Be₂Sn₂As₃P (C2), for T = 300 K
functional: DFT-r2SCAN
lattice thermal conductivity within one 100 nm grain (a): 6.7 W/(m K)
lattice thermal conductivity within one 100 nm grain (b): 7.3 W/(m K)
lattice thermal conductivity within one 100 nm grain (c): 7.5 W/(m K)

CaAl2Si2-type BaCd₂As₂ (P3̄m1), for T = 300 K
functional: r2SCAN+rVV10
lattice thermal conductivity within one 100 nm grain (a): 2.5 W/(m K)
lattice thermal conductivity within one 100 nm grain (b): 2.5 W/(m K)
lattice thermal conductivity within one 100 nm grain (c): 1.6 W/(m K)

delafossite silver chromite (R3̄m), for T = 600 K
functional: r2SCAN+U
lattice thermal conductivity within one 100 nm grain (a): 19 W/(m K)
lattice thermal conductivity within one 100 nm grain (b): 19 W/(m K)
lattice thermal conductivity within one 100 nm grain (c): 11 W/(m K)

Ba₃Ru₂O₉ (R3̄c), for T = 600 K
functional: DFT-r2SCAN
lattice thermal conductivity within one 100 nm grain (a): 0.94 W/(m K)
lattice thermal conductivity within one 100 nm grain (b): 0.94 W/(m K)
lattice thermal conductivity within one 100 nm grain (c): 1.0 W/(m K)

Sr₂MnHfSe₅ (Cmc2₁), for T = 300 K
functional: r2SCAN+rVV10
lattice thermal conductivity within one 100 nm grain (a): 1.5 W/(m K)
lattice thermal conductivity within one 100 nm grain (b): 0.59 W/(m K)
lattice thermal conductivity within one 100 nm grain (c): 0.54 W/(m K)

LiSr₃Be₃(BO₃)₃F₄ (R3m), for T = 600 K
functional: DFT-r2SCAN
lattice thermal conductivity within one 100 nm grain (a): 1.4 W/(m K)
lattice thermal conductivity within one 100 nm grain (b): 1.4 W/(m K)
lattice thermal conductivity within one 100 nm grain (c): 1.0 W/(m K)

Mg₁₄NiMnO₁₆ (P4/mmm), for T = 300 K
functional: r2SCAN+U
lattice thermal conductivity within one 100 nm grain (a): 12 W/(m K)
lattice thermal conductivity within one 100 nm grain (b): 12 W/(m K)
lattice thermal conductivity within one 100 nm grain (c): 14 W/(m K)

Rb₃Rh₂Br₉ (P6₃/mmc), for T = 300 K
functional: r2SCAN+rVV10
lattice thermal conductivity within one 100 nm grain (a): 0.32 W/(m K)
lattice thermal conductivity within one 100 nm grain (b): 0.32 W/(m K)
lattice thermal conductivity within one 100 nm grain (c): 0.35 W/(m K)

Co(VO)₂(PO₄)₂ (P2₁/c), for T = 300 K
functional: r2SCAN+U
lattice thermal conductivity within one 100 nm grain (a): 3.5 W/(m K)
lattice thermal conductivity within one 100 nm grain (b): 3.5 W/(m K)
lattice thermal conductivity within one 100 nm grain (c): 2.9 W/(m K)

dibarium silicide (Ba₂Si) (Pnma), for T = 300 K
functional: DFT-r2SCAN
lattice thermal conductivity within one 100 nm grain (a): 0.80 W/(m K)
lattice thermal conductivity within one 100 nm grain (b): 0.88 W/(m K)
lattice thermal conductivity within one 100 nm grain (c): 0.82 W/(m K)

Al₂AsP (P4̄m2), for T = 600 K
functional: DFT-r2SCAN
lattice thermal conductivity within one 100 nm grain (a): 14 W/(m K)
lattice thermal conductivity within one 100 nm grain (b): 14 W/(m K)
lattice thermal conductivity within one 100 nm grain (c): 9.7 W/(m K)

CuGa₃As₂Te₂ (P4̄m2), for T = 600 K
functional: r2SCAN+rVV10
lattice thermal conductivity within one 100 nm grain (a): 4.3 W/(m K)
lattice thermal conductivity within one 100 nm grain (b): 4.3 W/(m K)
lattice thermal conductivity within one 100 nm grain (c): 2.4 W/(m K)